Computed values

Co3Al2B2 (#65); PBEsol; average surface energy of the equilibrium crystal shape: 2.033 J m⁻²; area fraction of the dominant facet family in the Wulff shape: 41 %; flatness of the Wulff construction: 1.04; Wulff shape elongation: 1.08; equilibrium crystal shape (ECS) sphericity Ψ: 0.93; energy of formation of a 5 nm nanocrystal: -0.297 eV/atom
Hf3SiO8 (#121); r2SCAN+rVV10; average surface energy of the equilibrium crystal shape: 1.86 J m⁻²; area fraction of the dominant facet family in the Wulff shape: 30 %; flatness of the Wulff construction: 1.08; Wulff shape elongation: 1; equilibrium crystal shape (ECS) sphericity Ψ: 0.955; energy of formation of a 5 nm nanocrystal: -3.484 eV/atom
Ba2AlGe2 (Ibam); r2SCAN; average surface energy of the equilibrium crystal shape: 0.46 J m⁻²; area fraction of the dominant facet family in the Wulff shape: 35 %; flatness of the Wulff construction: 1.32; Wulff shape elongation: 1.09; equilibrium crystal shape (ECS) sphericity Ψ: 0.89; energy of formation of a 5 nm nanocrystal: -0.471 eV/atom
BaCrF4 (I4/mcm); PBEsol; average surface energy of the equilibrium crystal shape: 0.40 J m⁻²; area fraction of the dominant facet family in the Wulff shape: 40 %; flatness of the Wulff construction: 1.16; Wulff shape elongation: 1; equilibrium crystal shape (ECS) sphericity Ψ: 0.89; energy of formation of a 5 nm nanocrystal: -2.982 eV/atom
WO(SO4)2 (#14); r2SCAN+rVV10 (remark: with most of the surface rearranged); average surface energy of the equilibrium crystal shape: 0.42 J m⁻²; area fraction of the dominant facet family in the Wulff shape: 28 %; flatness of the Wulff construction: 1.18; Wulff shape elongation: 1.42; equilibrium crystal shape (ECS) sphericity Ψ: 0.87; energy of formation of a 5 nm nanocrystal: -1.523 eV/atom
Zr2Cu2Ga3 (#139); r2SCAN; average surface energy of the equilibrium crystal shape: 1.174 J m⁻²; area fraction of the dominant facet family in the Wulff shape: 25 %; flatness of the Wulff construction: 1.18; Wulff shape elongation: 1; equilibrium crystal shape (ECS) sphericity Ψ: 0.92; energy of formation of a 5 nm nanocrystal: -0.072 eV/atom
ScTi3N4 (#166); r2SCAN; average surface energy of the equilibrium crystal shape: 1.47 J m⁻²; area fraction of the dominant facet family in the Wulff shape: 100 %; flatness of the Wulff construction: 1; Wulff shape elongation: 1; equilibrium crystal shape (ECS) sphericity Ψ: 0.81; energy of formation of a 5 nm nanocrystal: -1.866 eV/atom
HoPtIn (#189); PBEsol; average surface energy of the equilibrium crystal shape: 1.32 J m⁻²; area fraction of the dominant facet family in the Wulff shape: 47 %; flatness of the Wulff construction: 1.107; Wulff shape elongation: 1; equilibrium crystal shape (ECS) sphericity Ψ: 0.96; energy of formation of a 5 nm nanocrystal: -0.810 eV/atom
CsGaP (#14); r2SCAN+rVV10; average surface energy of the equilibrium crystal shape: 0.20 J m⁻²; area fraction of the dominant facet family in the Wulff shape: 41 %; flatness of the Wulff construction: 1.66; Wulff shape elongation: 1.43; equilibrium crystal shape (ECS) sphericity Ψ: 0.798; energy of formation of a 5 nm nanocrystal: -0.391 eV/atom
Sc4BiS2 (#62); r2SCAN+rVV10; average surface energy of the equilibrium crystal shape: 1.05 J m⁻²; area fraction of the dominant facet family in the Wulff shape: 32 %; flatness of the Wulff construction: 1.127; Wulff shape elongation: 1.03; equilibrium crystal shape (ECS) sphericity Ψ: 0.93; energy of formation of a 5 nm nanocrystal: -1.306 eV/atom
Ca2MgAl (#225); r2SCAN+rVV10; average surface energy of the equilibrium crystal shape: 0.831 J m⁻²; area fraction of the dominant facet family in the Wulff shape: 39 %; flatness of the Wulff construction: 1; Wulff shape elongation: 1; equilibrium crystal shape (ECS) sphericity Ψ: 0.97; energy of formation of a 5 nm nanocrystal: 0.006 eV/atom
Zr3PtN (#63); r2SCAN; average surface energy of the equilibrium crystal shape: 1.978 J m⁻²; area fraction of the dominant facet family in the Wulff shape: 30 %; flatness of the Wulff construction: 1.04; Wulff shape elongation: 1.05; equilibrium crystal shape (ECS) sphericity Ψ: 0.95; energy of formation of a 5 nm nanocrystal: -1.091 eV/atom
Ti5VC6 (#12); LDA; average surface energy of the equilibrium crystal shape: 1.92 J m⁻²; flatness of the Wulff construction: 1; Wulff shape elongation: 1; equilibrium crystal shape (ECS) sphericity Ψ: 0.81; energy of formation of a 5 nm nanocrystal: -0.707 eV/atom
CuTaO3 (#148); r2SCAN+U; average surface energy of the equilibrium crystal shape: 0.47 J m⁻²; area fraction of the dominant facet family in the Wulff shape: 53 %; flatness of the Wulff construction: 3.396; Wulff shape elongation: 1; equilibrium crystal shape (ECS) sphericity Ψ: 0.74; energy of formation of a 5 nm nanocrystal: -2.251 eV/atom
Ti4GaN2 (#194); r2SCAN; average surface energy of the equilibrium crystal shape: 2.025 J m⁻²; area fraction of the dominant facet family in the Wulff shape: 60 %; flatness of the Wulff construction: 1; Wulff shape elongation: 1.21; equilibrium crystal shape (ECS) sphericity Ψ: 0.92; energy of formation of a 5 nm nanocrystal: -1.136 eV/atom
NaBaCa (#129); r2SCAN+rVV10; average surface energy of the equilibrium crystal shape: 0.34 J m⁻²; flatness of the Wulff construction: 1.291; Wulff shape elongation: 1; equilibrium crystal shape (ECS) sphericity Ψ: 0.94; energy of formation of a 5 nm nanocrystal: 0.147 eV/atom
AgAsSe (#62); r2SCAN; average surface energy of the equilibrium crystal shape: 0.30 J m⁻²; area fraction of the dominant facet family in the Wulff shape: 34 %; flatness of the Wulff construction: 1.18; Wulff shape elongation: 1; equilibrium crystal shape (ECS) sphericity Ψ: 0.90; energy of formation of a 5 nm nanocrystal: -0.026 eV/atom
Na12Cd7In (#8); r2SCAN+rVV10; average surface energy of the equilibrium crystal shape: 0.39 J m⁻²; flatness of the Wulff construction: 1.129; Wulff shape elongation: 1.02; equilibrium crystal shape (ECS) sphericity Ψ: 0.93; energy of formation of a 5 nm nanocrystal: 0.037 eV/atom
Fe3GaSi2 (#164); r2SCAN; average surface energy of the equilibrium crystal shape: 2.093 J m⁻²; flatness of the Wulff construction: 1; Wulff shape elongation: 1; equilibrium crystal shape (ECS) sphericity Ψ: 0.91; energy of formation of a 5 nm nanocrystal: 0.064 eV/atom
L12 ScGa3; LDA; average surface energy of the equilibrium crystal shape: 1.089 J m⁻²; area fraction of the dominant facet family in the Wulff shape: 79 %; flatness of the Wulff construction: 1; Wulff shape elongation: 1; equilibrium crystal shape (ECS) sphericity Ψ: 0.91; energy of formation of a 5 nm nanocrystal: -0.428 eV/atom
Ti2SnO6 (P42/mnm); r2SCAN; average surface energy of the equilibrium crystal shape: 0.95 J m⁻²; area fraction of the dominant facet family in the Wulff shape: 66 %; flatness of the Wulff construction: 1; Wulff shape elongation: 1.74; equilibrium crystal shape (ECS) sphericity Ψ: 0.852; energy of formation of a 5 nm nanocrystal: -2.710 eV/atom
Si2Te (#59); optB86b-vdW; average surface energy of the equilibrium crystal shape: 0.50 J m⁻²; area fraction of the dominant facet family in the Wulff shape: 50 %; flatness of the Wulff construction: 2.233; Wulff shape elongation: 1.44; equilibrium crystal shape (ECS) sphericity Ψ: 0.78; energy of formation of a 5 nm nanocrystal: 0.209 eV/atom
Zr2CuGeSi3 (Cmcm); r2SCAN; average surface energy of the equilibrium crystal shape: 1.64 J m⁻²; area fraction of the dominant facet family in the Wulff shape: 27 %; flatness of the Wulff construction: 1.025; Wulff shape elongation: 1.03; equilibrium crystal shape (ECS) sphericity Ψ: 0.94; energy of formation of a 5 nm nanocrystal: -0.363 eV/atom
Sr3GaGe3 (Imm2); r2SCAN+rVV10; average surface energy of the equilibrium crystal shape: 0.66 J m⁻²; area fraction of the dominant facet family in the Wulff shape: 63 %; flatness of the Wulff construction: 1.2; Wulff shape elongation: 1.17; equilibrium crystal shape (ECS) sphericity Ψ: 0.88; energy of formation of a 5 nm nanocrystal: -0.532 eV/atom
Ti4TaC4 (C2/m); r2SCAN; average surface energy of the equilibrium crystal shape: 2.09 J m⁻²; area fraction of the dominant facet family in the Wulff shape: 64 %; flatness of the Wulff construction: 1.06; Wulff shape elongation: 1.05; equilibrium crystal shape (ECS) sphericity Ψ: 0.83; energy of formation of a 5 nm nanocrystal: -0.732 eV/atom
Zr6CN2 (#12); r2SCAN; average surface energy of the equilibrium crystal shape: 1.884 J m⁻²; area fraction of the dominant facet family in the Wulff shape: 46 %; flatness of the Wulff construction: 1.07; Wulff shape elongation: 1.02; equilibrium crystal shape (ECS) sphericity Ψ: 0.89; energy of formation of a 5 nm nanocrystal: -0.864 eV/atom
MnPd6Bi (#225); r2SCAN; average surface energy of the equilibrium crystal shape: 1.302 J m⁻²; flatness of the Wulff construction: 1; Wulff shape elongation: 1; equilibrium crystal shape (ECS) sphericity Ψ: 0.94; energy of formation of a 5 nm nanocrystal: -0.135 eV/atom
rock-salt ZrN (Fm-3m); PBEsol; average surface energy of the equilibrium crystal shape: 1.64 J m⁻²; area fraction of the dominant facet family in the Wulff shape: 99 %; flatness of the Wulff construction: 1; Wulff shape elongation: 1; energy of formation of a 5 nm nanocrystal: -1.754 eV/atom
TaRhSi (Pnma); r2SCAN; average surface energy of the equilibrium crystal shape: 2.58 J m⁻²; area fraction of the dominant facet family in the Wulff shape: 41 %; flatness of the Wulff construction: 1.03; Wulff shape elongation: 1.01; equilibrium crystal shape (ECS) sphericity Ψ: 0.95; energy of formation of a 5 nm nanocrystal: -0.589 eV/atom
Fe2Co3Al (#164); r2SCAN; average surface energy of the equilibrium crystal shape: 2.724 J m⁻²; flatness of the Wulff construction: 1.02; Wulff shape elongation: 1; equilibrium crystal shape (ECS) sphericity Ψ: 0.95; energy of formation of a 5 nm nanocrystal: -0.093 eV/atom
TiV2 (#139); PBEsol; average surface energy of the equilibrium crystal shape: 2.31 J m⁻²; area fraction of the dominant facet family in the Wulff shape: 37.9 %; flatness of the Wulff construction: 1.04; Wulff shape elongation: 1; equilibrium crystal shape (ECS) sphericity Ψ: 0.95; energy of formation of a 5 nm nanocrystal: 0.300 eV/atom
Ti3Al7 (#141); r2SCAN; average surface energy of the equilibrium crystal shape: 1.45 J m⁻²; flatness of the Wulff construction: 1.03; Wulff shape elongation: 1; energy of formation of a 5 nm nanocrystal: -0.254 eV/atom